Calculated properties

| Compound | System | Theory | Remark | ¹⁷O QCC (C_Q) [MHz] |
|---|---|---|---|---|
| amorphous InGaZnO4 generated with a cooling rate of 3 K/ps | O atom (bonded to 2 Ga and 1 Zn; 3.51 Å from the defect) at interstitial H (charge -1; as a hydroxyl; nearest metals Ga at 2.4 Å, Zn at 2.5 Å, Ga at 2.5 Å, Zn at 2.7 Å and Zn at 2.8 Å) | HSE06 on r2SCAN geometries | such values missed their lab check; a learned potential made the glass; it may ionize in a larger cell; metals trap two of the electrons, and in HSE06 such forms are almost never as stable as charge +1; includes a lasting rearrangement of the glass | 5.18 |